Simulation summary

At the r2SCAN+rVV10 level, AgSbSe₃Sr (space group P2₁/m, monoclinic) shows a mean Bader charge on silver atoms of 0.19 e, a mean Bader charge on strontium atoms of 1.51 e, a mean Bader charge on antimony atoms of 1.07 e and a mean Bader charge on selenium atoms of -0.92 e.
At the r2SCAN meta-GGA level, AgAuO₂ (space group P2₁/c, monoclinic) shows a mean Bader charge on silver atoms of 0.65 e, a mean Bader charge on gold atoms of 1.16 e and a mean Bader charge on oxygen atoms of -0.90 e.
At the r2SCAN meta-GGA level, CeO₆RhSr₂ (space group P2₁/c, monoclinic) shows a mean Bader charge on strontium atoms of 1.62 e, a mean Bader charge on cerium atoms of 2.26 e, a mean Bader charge on rhodium atoms of 1.66 e and a mean Bader charge on oxygen atoms of -1.19 e.
According to r2SCAN+rVV10, CdIn6Br8 (space group R-3) has a mean Bader charge on cadmium atoms of 1.07 e, a mean Bader charge on indium atoms of 0.72 e and a mean Bader charge on bromine atoms of -0.67 e.
According to r2SCAN meta-GGA, Cu₄La₃Ru₂ (space group C2/m, monoclinic) has a mean Bader charge on lanthanum atoms of 1.44 e, a mean Bader charge on ruthenium atoms of -1.11 e and a mean Bader charge on copper atoms of -0.53 e.
According to r2SCAN+rVV10, Bi₄Hf (space group P4/mcc, tetragonal) has a mean Bader charge on hafnium atoms of 1.01 e and a mean Bader charge on bismuth atoms of -0.25 e.
According to r2SCAN meta-GGA, AuSi₄Ti₄ (space group C2/m, monoclinic) has a mean Bader charge on titanium atoms of 1.30 e, a mean Bader charge on gold atoms of -1.54 e and a mean Bader charge on silicon atoms of -0.92 e.
According to r2SCAN meta-GGA, AcN₄PZn₂ (space group I-42m, tetragonal) has a mean Bader charge on zinc atoms of 1.04 e, a mean Bader charge on actinium atoms of 2.10 e, a mean Bader charge on phosphorus atoms of 3.50 e and a mean Bader charge on nitrogen atoms of -1.92 e.
According to r2SCAN+U, Ba₃CaFe₂O₉ (space group P6₃/mmc, hexagonal) has a mean Bader charge on barium atoms of 1.61 e, a mean Bader charge on calcium atoms of 1.56 e, a mean Bader charge on iron atoms of 1.97 e and a mean Bader charge on oxygen atoms of -1.15 e.
According to r2SCAN meta-GGA, BiHf₂Pd₉ (space group P4/mmm, tetragonal) has a mean Bader charge on hafnium atoms of 1.85 e, a mean Bader charge on palladium atoms of -0.47 e and a mean Bader charge on bismuth atoms of 0.56 e.
According to r2SCAN meta-GGA, Heusler Cu₂DyIn has a mean Bader charge on dysprosium atoms of 1.45 e, a mean Bader charge on copper atoms of -0.62 e and a mean Bader charge on indium atoms of -0.21 e.
According to r2SCAN meta-GGA, DyFeSi (space group P4/nmm, tetragonal) has a mean Bader charge on dysprosium atoms of 1.41 e, a mean Bader charge on iron atoms of -0.18 e and a mean Bader charge on silicon atoms of -1.23 e.
At the r2SCAN meta-GGA level, Ni₃PdY₄ (space group Pm, monoclinic) shows a mean Bader charge on yttrium atoms of 1.53 e, a mean Bader charge on nickel atoms of -1.47 e and a mean Bader charge on palladium atoms of -1.71 e.
At the r2SCAN meta-GGA level, Al₂Cs₂O₇Sb₂ (space group P-3m1, trigonal) shows a mean Bader charge on cesium atoms of 0.87 e, a mean Bader charge on aluminum atoms of 2.57 e, a mean Bader charge on antimony atoms of 1.85 e and a mean Bader charge on oxygen atoms of -1.51 e.
According to r2SCAN meta-GGA, Ag₄F₅Pd (space group I4/m, tetragonal) has a mean Bader charge on silver atoms of 0.57 e, a mean Bader charge on palladium atoms of 1.31 e and a mean Bader charge on fluorine atoms of -0.72 e.
At the r2SCAN+rVV10 level, K₃Po₄Ta (space group I-43m, cubic) shows a mean Bader charge on potassium atoms of 0.79 e, a mean Bader charge on tantalum atoms of 1.29 e and a mean Bader charge on polonium atoms of -0.92 e.
At the r2SCAN meta-GGA level, Au₉MgMn₂ (space group P4/mmm, tetragonal) shows a mean Bader charge on magnesium atoms of 1.65 e, a mean Bader charge on manganese atoms of 1.08 e and a mean Bader charge on gold atoms of -0.42 e.
According to r2SCAN meta-GGA, Ca2PbZrO6 (space group R3) has a mean Bader charge on calcium atoms of 1.60 e, a mean Bader charge on lead atoms of 2.13 e, a mean Bader charge on zirconium atoms of 2.64 e and a mean Bader charge on oxygen atoms of -1.33 e.
At the r2SCAN+rVV10 level, CaP₂Sn₂ (space group R-3m, rhombohedral) shows a mean Bader charge on calcium atoms of 1.43 e, a mean Bader charge on tin atoms of 0.63 e and a mean Bader charge on phosphorus atoms of -1.35 e.
At the r2SCAN meta-GGA level, silica (space group C2/m, monoclinic) shows a mean Bader charge on silicon atoms of 3.37 e and a mean Bader charge on oxygen atoms of -1.69 e.
At the r2SCAN+U+rVV10 level, Br₅ClCs₂Mo (space group Fmm2, orthorhombic) shows a mean Bader charge on cesium atoms of 0.86 e, a mean Bader charge on molybdenum atoms of 1.79 e, a mean Bader charge on bromine atoms of -0.58 e and a mean Bader charge on chlorine atoms of -0.61 e.
At the r2SCAN meta-GGA level, B₂CS (space group I-42d, tetragonal) shows a mean Bader charge on boron atoms of 1.78 e, a mean Bader charge on carbon atoms of -2.30 e and a mean Bader charge on sulfur atoms of -1.26 e.
According to r2SCAN meta-GGA, Al₄La₃Ni (space group Pmmn, orthorhombic) has a mean Bader charge on lanthanum atoms of 1.20 e, a mean Bader charge on nickel atoms of -1.83 e and a mean Bader charge on aluminum atoms of -0.44 e.
At the r2SCAN+rVV10 level, LaYBiAs (space group R3m) shows a mean Bader charge on lanthanum atoms of 1.59 e, a mean Bader charge on yttrium atoms of 1.76 e, a mean Bader charge on bismuth atoms of -1.57 e and a mean Bader charge on arsenic atoms of -1.79 e.